Computed values

According to r2SCAN+rVV10, a loss peak (mostly the antisymmetric C-H stretch of CH3 bonded to Si) in the infrared difference spectrum (after less before, reacting groups only, field normal to the surface, 20 cm-1 line width) of the step O-SiMe3* + MgCp2 → O-Mg(C5H5)* + Si(C5H5)Me3 (earlier: SiMe3(NMe2) binds at O-H and loses NMe2 as HNMe2) on alpha-cristobalite SiO₂ (101) surface carrying 4.9 × 10¹⁴ single silanols/cm² (A_cell = 1.6 nm²) (remark: not checked against measurements; the product may have lower forms) has an IR intensity loss per cell (equivalent single line of the same peak height) of 16 km/mol.

At the DFT-PBEsol level, B at the Ir(111)/TiN(001) coincidence interface (1 solute per 1.02 nm², 16:11 surface unit cell match, twist angle 4.3°, TiN strain 3.6% and 0.3%) (remark: the same calculation in r2SCAN missed its lab check; an idealized interface, with no sites tried inside the TiN) shows a Δ(2γ_int) per solute atom in the Rice-Wang model, solute on the Ir fracture surface (negative = embrittling) of 1.37 eV.

According to DFT-HSE06, a complex of interstitial hydrogen and substitutional fluorine on the oxygen site in cubic yttrium oxide (charge -1, spin 1/2, about C1 symmetry, nucleus: O with 4 Y at 2.22 to 2.30 Å, 4.05 Å from the atom with the most spin) has an isotropic part of the ¹⁷O hyperfine tensor of -14.9 MHz, an A_dip(¹⁷O) (A∥ = A_iso + 2A_dip) of -3.47 MHz, a site spin magnetisation (Voronoi-cell integration) of 0.064 electrons, a s-projected spin magnetization within the atom's PAW sphere of 0.002 electrons and a site-projected net spin of p character (PAW sphere) of 0.013 electrons.

At the PBEsol on HSE06 geometries level, Au on Si's site next to Te on Si's site in diamond cubic Si [Fd-3m] (charge 0, spin 1/2, about Cs symmetry, nucleus: Si with 4 Si at 2.34 to 2.36 Å, 5.77 Å from the atom with the most spin, mean of 2 alike) shows a site spin magnetisation (Voronoi-cell integration) of 0.016 electrons.

According to RPBE//rev-vdW-DF2, the reaction ScI3* + SiCl3* → ScI2* + SiCl3I* on Sc/Si-terminated ScSi(010) (axes c < a < b) (remark: close to its periodic image, so may depend on the cell's size; only an estimate, as no saddle converged; a reactant or product has no intact minimum; further bonds break past the saddle) has an activation energy Ea (reference: reactants adsorbed separately) of 1.11 eV.

At the one-shot HSE06 on r2SCAN+rVV10 orbitals and geometries level, a free-standing (101) film of 5 cation layers cut from tetragonal (P42/nmc) HfO2 (indexed on a 3.6 × 3.6 × 5.2 Å cell, with 4 × (O replaced by 2 F) on each face per 45 Å² cell) (remark: not checked against measurements; it may have no barrier to the lower form; only metastable) shows an E − E_ref (ref.: bulk monoclinic P21/c with isolated HF and H₂O at 0 K) of -85.1 meV per cation.

According to LAK on r2SCAN geometries, an O atom (bonded to 3 Ga; 2.75 Å from the defect) at an O vacancy holding one H (charge +1; as H on metal; the missing O was bonded to 1 In and 2 Ga; nearest metals Ga at 2.0 Å, In at 2.1 Å, Ga at 3.0 Å, Ga at 3.1 Å and Ga at 3.6 Å) in indium gallium oxide (amorphous, 1 In per 5 Ga) (remark: such values missed their lab check; a learned potential made the glass) has a ¹⁷O NMR quadrupolar coupling parameter C_Q of 4.21 MHz.

According to DFT-r2SCAN, a complex of substitutional silicon on the zirconium site and substitutional hafnium on the zirconium site in monoclinic zirconia [P2₁/c] (charge -1, C1 symmetry, local vibrational mode: the 2nd highest of 2, mainly a stretch of O-Si) (remark: its lab check passed, but had no case like this; may lie within the host's longitudinal optical band) has a change in harmonic wavenumber when the defect's silicon-28 atom is replaced by silicon-30 of -6.2 cm⁻¹ and a change in harmonic vibrational frequency on ¹⁸O labelling of one ¹⁶O lying 1.66 Å from the Si of the defect of -31.2 cm⁻¹.

At the DFT-r2SCAN level, an O atom (neighbours Ga at 1.87 Å (which has 4 O), Ga at 1.91 Å (4 O), Ga at 2.01 Å (4 O); 2.73 Å from the defect) at an O vacancy with one H 2.6 Å away (charge 0; as H on metal; the missing O was bonded to 1 Ga and 3 Zn; the metals nearest to the vacant site are Ga at 2.0 Å, Zn at 2.3 Å, Zn at 2.6 Å, Zn at 2.8 Å and Zn at 3.3 Å) in low-density amorphous InGaZnO₄ (5.53 g/cm³) (remark: a learned potential made the glass; the structure isn't a minimum in HSE06; it may ionize in a larger cell; this form is never the stable one in HSE06) shows a s-projected atomic spin population (PAW sphere) of 0.009 electrons and a spin-up minus spin-down p occupancy of the atom's PAW sphere of 0.029 electrons.

According to DFT-r2SCAN, a complex of substitutional strontium on the lanthanum site and substitutional nitrogen on the oxygen site in hexagonal lanthanum oxide (charge +3, at a 4-fold site of O, C1 but nearly Cs symmetry, local vibrational mode: the 2nd highest of 3, an asymmetric O-N-O stretch) has a fractional contribution of the defect's nitrogen atom to the kinetic energy of the mode of 0.63, a normalized kinetic energy distribution (KED) weight in the mode for a neighboring O atom 1.37 Å away from the defect's N of 0.22, a normalized kinetic energy distribution (KED) weight in the mode for a neighboring O atom 1.36 Å away from the defect's N of 0.14 and an angle of the mode eigenvector to the crystallographic c axis at the defect's nitrogen atom of 82 °.

According to r2SCAN+rVV10, the reaction InCH3(g) → InCH3* (adsorption of a growth species) on H-covered InN(0001) with a 2×2 N-adatom reconstruction (lateral cell area of 1.30 nm²) (remark: not checked against measurements; a bond of the slab itself opens) has a ΔE_ads (negative when energetically favorable) of -2.14 eV.

According to r2SCAN+rVV10, a shorted capacitor of wurtzite Al0.67Sc0.33N (0001) between Ir(111) electrodes (8 cation planes thick, ordered alloy with zigzag chains of the rarer cation, fcc Ir strained to fit the film, abrupt single-domain model, polarized from bottom to top, with one N moved from the film's outermost layer into the electrode at the bottom interface, one per 55 Å², neutral cell) (remark: not checked against measurements) has a distance from the vacancy to the nearest Sc atom after relaxation of 2.28 Å, a distance from the vacancy to the nearest N atom after relaxation of 2.88 Å, a distance from the vacancy to the nearest Ir atom after relaxation of 1.45 Å, a distance from the vacancy to the nearest Al atom after relaxation of 1.77 Å and an optimized distance between the moved N and the nearest Ir atom of 1.95 Å.

At the r2SCAN molecular dynamics level, the recoil ejection of AlCl2 from the surface of initially bare Al(110), then modified (added Cl: 8.9 per nm²) (kick along the outward normal to the group AlCl2 as a whole, which has 2 Al-Cl bonds to the surface and whose Al lies 1.66 Å below the highest atom, 0.90 nm² cell at 0 K, one trajectory after a recoil of 3.123 eV, the departing fragment being the kicked atoms with any ligands that hung on them, less any that have broken away) (remark: may be off, as the trajectory didn't conserve energy well) shows a peak restoring force F_max on the ejecting fragment of 2.31 eV/Å and an upward displacement of the departing fragment at the peak retarding force of 1.08 Å.

At the rev-vdW-DF2 level, the reaction Ru(Me-amd)2(CO)2* → Ru(Me-amd)(CO)2* + Me-amd* on Al-terminated RuAl(100) precovered with 1.9 CH3CH(CH2)CH3 per nm² (1.61 nm² cell, Me-amd: N,N'-dimethylacetamidinate) (remark: the barrier may be far too high, as the path may not begin at the reactant's lowest pose; DFT didn't follow the whole path) shows a length of the breaking Ru-N bond in the transition state of 2.46 Å, an abs(ν_imag) at the TS, rigid slab of 56 cm⁻¹, a Bader charge on the adsorbate in the transition state (net) of -1.83 e and a zero-point energy correction to the forward activation energy of 0.03 eV.

At the level of a mean-field microkinetic model on rev-vdW-DF2 (worse than guessing on published processes), thermal ALD of Co on Co(0001) from CoCl2, then AlH3(N(CH3)3) (doses: 10 Pa for 2 s then 100 Pa for 10 s, with 5 s purges) (remark: this model missed its lab check; growth may be false or begin too cold, as the functionals may put it too far downhill; some by-products' volatility is assumed; saturation is unsure, as dense layers rebuild the surface; unlimited, CVD-like growth from an endless supply of gas, off the film's composition, with solid C favoured; the co-reactant alone keeps depositing its own metal) shows a net Co GPC at 300 °C of 40 atoms/nm² and a net Co GPC at 400 °C of 41 atoms/nm².

According to RPBE//r2SCAN+rVV10, the reaction Al* + F* + Htfac(g) → Al(tfac)* + HF(g) (tfac = trifluoroacetylacetonate) at a top Al atom (originally bonded to 6 F) on 6-fold site of α-AlF₃(011̄2) (A = 1.92 nm² per surface cell) (remark: not checked against measurements) has a ΔE_uptake of the ligand of 0.13 eV.

At the rev-vdW-DF2 level, the surface reaction SiHCl₃_ad → SiCl₃_ad + H_ad on Si-terminated TaSi₂(101̄2) in the presence of 7.9 coadsorbed Br per nm² (lateral cell area: 1.53 nm²) (remark: the layer has a lower arrangement that the search missed; the barrier may be too high, as the path starts above the reactants' lowest state; the surface itself rearranges; the layer rearranges into a higher form than its reference, and a lower one may exist; may include a further rebuilding of the surface) shows a length of the breaking Si-H bond in the transition state of 2.14 Å, an abs(ν_imag) at the TS, rigid slab of 272 cm⁻¹, a Bader charge on the adsorbate in the transition state (net) of -0.70 e and a zero-point energy correction to the forward activation energy of -0.11 eV.

According to DFT-r2SCAN, Sc diffusion along the coincidence interface of Rh(111) with Al-terminated α-Al₂O₃(0001) (3:1 supercell match, relative rotation 30°, with the strain (-2.2% and -2.2%) applied to Al₂O₃) (remark: this method missed its lab check; an idealized interface; the cell's two interfaces act on each other across the thin layer) has an Arrhenius activation energy for diffusion along [1̄01], including any point-defect formation term of 2.53 eV, an Arrhenius activation energy for diffusion along [12̄1], including any point-defect formation term of 2.53 eV, an activation energy in the easiest direction minus the bulk value of -0.98 eV and an activation energy of the triple product sδD_gb minus that of bulk diffusion (easiest direction) of -2.34 eV.

At the TASK level, Si on Hf's site near the interface of monoclinic HfO2(001) on amorphous SiO2 (in monoclinic HfO₂, 3.9 Å from interface 1, at a 7-O coordinated site) (remark: one site in one model; the same calculation in HSE06 missed its lab check) shows a spacing of the (q/q−1) and (q+1/q) charge transition levels, U_eff = ε(q/q−1) − ε(q+1/q), at q = -1 of -0.18 eV.

At the r2SCAN + transition-state theory with a kT/h prefactor level, a Ge dangling bond (backed by two Si and one Ge) near the interface of SiO2 on relaxed Si0.5Ge0.5(001) (0.5 Å into the Si0.5Ge0.5 from interface 2, total charge 0, reaction: Ge-H + H′2 → Ge-H′ + HH′) (remark: one path at one site in one model; the same calculation in HSE06 missed its lab check) shows a log10 of the forward rate constant (s⁻¹) from the ZPE-corrected barrier at 125 °C of -14.3, a log10 of the forward rate constant (s⁻¹) from the ZPE-corrected barrier at 400 °C of -2.9, a base-10 logarithm of the reverse rate constant (s⁻¹) including zero-point energy at 125 °C of -14.3 and a base-10 logarithm of the reverse rate constant (s⁻¹) including zero-point energy at 400 °C of -2.9.

According to optB88-vdW//rev-vdW-DF2, CH₃CH(CH₃)OH(ads) → CH₃C(CH₃)OH(ads) + H(ads) on Mo(110) at an O precoverage of 10.7 nm⁻² (lateral cell area: 1.12 nm²) (remark: the same calculation in rev-vdW-DF2 missed its lab check on clean surfaces' barriers; the layer has a lower arrangement that the search missed; any barrier to entering the layer is left out) has a transition-state energy relative to the gas-phase reactant of 0.04 eV.

According to DFT-r2SCAN, a complex of interstitial hydrogen and substitutional germanium on the aluminum site in wurtzite aluminum nitride [P6₃mc] (charge 0, Cs symmetry, local vibrational mode: the 2nd highest of 3) has a harmonic vibrational wavenumber of 1616 cm⁻¹ and a harmonic frequency with the defect's H replaced by D of 1166 cm⁻¹.

According to PBEsol on HSE06 geometries, a complex of a gallium-site vacancy and substitutional manganese on the gallium site in wurtzite gallium nitride [P6₃mc] (charge +1, spin 2, about C1 symmetry, nucleus: Ga with 4 N at 1.93 to 1.96 Å, 6.11 Å from the atom with the most spin) (remark: a state with opposed spins is lower; the ground state is unsure) has a CQ(⁶⁹Ga) of 10.3 MHz and a site spin magnetisation (Voronoi-cell integration) of -0.001 electrons.

At the RPBE//r2SCAN+rVV10 level, the reaction Ta(NMe2)5 → Ta(NMe2)4* + NMe2* (dissociative adsorption) on bare TiN(100) (1.16 nm² cell) (remark: r2SCAN+rVV10 missed its lab check on barriers; crowded by its periodic images; its electronic state is in doubt; the path was followed in a higher electronic state) shows a barrier height referenced to the adsorbed state of 0.49 eV, a saddle-point energy relative to the separated reactants of 2.82 eV, a reverse activation barrier Ea(rev) of 0.13 eV and an overall reaction barrier, maximum energy rise from any state to a subsequent state of 2.82 eV.